Simulation summary

Calculations on VW$_3$Cr$_2$ (P4/mmm) with r²SCAN yield an absorption cross section per particle volume (C$_{abs}$/V) for a small sphere immersed in water, 400 to 700 nm of 9.1 μm²/μm³ and an absorption cross section per particle volume (C$_{abs}$/V) for a small sphere immersed in water, 700 to 1350 nm of 4.0 μm²/μm³.
Calculations on TlBaFe$_2$Cl$_8$ (C2/m) with r2SCAN+U+rVV10 yield a total DOS at the Fermi energy calculated with SOC of 0.71 per eV per atom.
Calculations on PaPdP$_2$ (I4/mmm) with r²SCAN yield a cell volume per atom of 17.6 Å³/atom.
Calculations on Rb4InGe3Br12 (Im-3m) with r2SCAN+rVV10 yield an absorptive part of the interband relative permittivity at 0.5 eV of 0.00, an absorptive part of the interband relative permittivity at 0.75 eV of 0.00, an absorptive part of the interband relative permittivity at 1 eV of 0.13, an absorptive part of the interband relative permittivity at 1.25 eV of 0.38, an absorptive part of the interband relative permittivity at 1.5 eV of 1.6 and an absorptive part of the interband relative permittivity at 2 eV of 1.6.
With r²SCAN, we obtain for YScCr$_2$Si$_2$C (Cm) a ⟨V$_{Bader}$⟩(Y) of 14.5 Å³, a ⟨V$_{Bader}$⟩(Sc) of 11.3 Å³, a ⟨V$_{Bader}$⟩(Cr) of 12.4 Å³, a ⟨V$_{Bader}$⟩(Si) of 22.1 Å³ and a ⟨V$_{Bader}$⟩(C) of 15.0 Å³.
With r²SCAN, we obtain for AgPd(IO$_3$)$_3$ (P-1) an elastic modulus c$_{24}$ of 4.7 GPa, an elastic modulus c$_{25}$ of -0.6 GPa, an elastic modulus c$_{26}$ of 1.3 GPa, an elastic modulus c$_{34}$ of -7.7 GPa, an elastic modulus c$_{35}$ of -3.1 GPa and an elastic modulus c$_{36}$ of -4.9 GPa.
Calculations on Ca$_2$Mg$_3$Ir$_2$ (C2/m) with r²SCAN yield a density of electronic states at ε$_F$ of 0.40 per eV per atom.
With r2SCAN+rVV10, we obtain for BaAgBiTe$_3$ (P2$_1$/m) a conduction-band density-of-states effective mass of 0.69 mₑ, a conduction-band effective DOS at room temperature of 1.5e+19 cm^-3, an energy offset of the second conduction band from the first of 0.26 eV, a hole effective mass of 0.93 mₑ, an effective hole mass for density of states calculations of 2.6 mₑ and an effective valence band density of states (300 K) of 1e+20 cm^-3.
Calculations on YMg$_2$Au$_4$Zn (R-3m) with r²SCAN yield a G-modulus of 25.2 GPa, an elastic modulus of 69.4 GPa, a Poisson coefficient of 0.37, a density of 10.9 g/cm³, a B of 91.0 GPa and a universal elastic anisotropy index of 2.2.
With r2SCAN+rVV10, we obtain for Rb2PtS2 (Immm) a rate of change of the band gap with pressure of 14.5 meV/GPa, a calculated dE_g/d ln V of -0.56 eV, a calculated slope of the minimum direct gap vs. ln(V/V$_0$) of -1.23 eV and a B of 38.9 GPa.
Calculations on NaRe$_2$O$_2$Cl$_6$ (Immm) with r2SCAN+rVV10 yield an absorptive part of the interband relative permittivity at 0.5 eV of 0.10, an absorptive part of the interband relative permittivity at 0.75 eV of 1.6, an absorptive part of the interband relative permittivity at 1 eV of 1.9, an absorptive part of the interband relative permittivity at 1.25 eV of 0.11, an absorptive part of the interband relative permittivity at 1.5 eV of 0.07 and an absorptive part of the interband relative permittivity at 2 eV of 0.20.
With r²SCAN, we obtain for NbNiIn (I4mm) an absorption cross section per particle volume (C$_{abs}$/V) for a small sphere immersed in water, 400 to 700 nm of 10 μm²/μm³ and an absorption cross section per particle volume (C$_{abs}$/V) for a small sphere immersed in water, 700 to 1350 nm of 5.1 μm²/μm³.
Calculations on LaNi$_2$Ir (R3m) with r²SCAN yield a minimum Ni–Ir interatomic distance of 2.45 Å, a closest Ni–Ni contact distance of 2.47 Å and a minimum La–Ni interatomic distance of 2.65 Å.
With r2SCAN+rVV10, we obtain for Ba$_6$Pt$_2$P (C2/m) a total DOS at the Fermi energy calculated with SOC of 0.45 per eV per atom.
With r²SCAN, we obtain for Hf$_3$NbRu$_2$ (P4/mmm) a cell volume per atom of 17.9 Å³/atom.
With r2SCAN shifted to the HSE06 gap, we obtain for ZnAsF$_5$ (C2/c) a b-axis refractive index at 589 nm of 1.54, a RI at 589 nm (vibration direction 33° from a) of 1.60 and a n at 589 nm along the indicatrix axis 46° from the crystallographic c axis of 1.66.